{"formula": "Hf₄ZnGa", "sg": "P4/mcc, tetragonal", "case": "(101)-oriented surface, film thickness 8.1 Å", "xc": "HSE03", "remark": "doubtful: it includes the strain energy of another functional's geometry", "surface energy [J/m^2]": 1.84}
{"formula": "AgRu", "sg": "R3̄m, rhombohedral", "case": "(112̄0)-oriented surface, film thickness 9.5 Å", "xc": "r²SCAN", "surface energy [J/m^2]": 1.62}
{"formula": "Y₂HfP₃", "sg": "I4/mmm, tetragonal", "case": "(001)-oriented surface, film thickness 16.3 Å", "xc": "HSE03", "remark": "doubtful: it includes the strain energy of another functional's geometry", "surface energy [J/m^2]": 0.78}
{"formula": "Sr₃Cu₂O₅", "sg": "Immm, orthorhombic", "case": "(010)-oriented surface, film thickness 7.8 Å", "xc": "HSE06", "remark": "doubtful: it includes the strain energy of another functional's geometry", "surface energy [J/m^2]": 0.92}
{"formula": "β-dimagnesium silicide", "case": "(311)-oriented surface, film thickness 11.4 Å", "xc": "PET-OMat-S (machine-learned potential)", "surface energy [J/m^2]": 1.10}
{"formula": "LaScRhSi2", "sg": "I-4m2", "case": "(100) surface, 4.2 Å film", "xc": "r²SCAN+SOC", "surface energy [J/m^2]": 1.35}
{"formula": "Pb2Sn2S3Se", "sg": "R-3m", "case": "(10-10) surface, 3.6 Å film", "xc": "SOGGA", "remark": "doubtful: it includes the strain energy of another functional's geometry", "surface energy [J/m^2]": 0.47}
{"formula": "Al5AsSb4", "sg": "Imm2", "case": "(100) surface, 4.3 Å film", "xc": "MS-PBEl", "remark": "doubtful: it includes the strain energy of another functional's geometry", "surface energy [J/m^2]": 0.51}